First-principles data

Compound	System	Method	Remark	AR_↑ [fΩ m²]	Spin-down resistance-area product [fΩ m²]
manganese on the Al sublattice at the Σ3 (111)[1-10] symmetric tilt grain boundary in RuAl with the CsCl structure	solute coverage of 1.62 nm⁻²	PBEsol + Landauer transport	the same calculation in r2SCAN missed its lab check on pure metals' clean boundaries; the solute hardly binds there; the solute's site lies off the boundary plane; what a magnetic solute adds depends strongly on the functional; may not be converged	3.24	3.01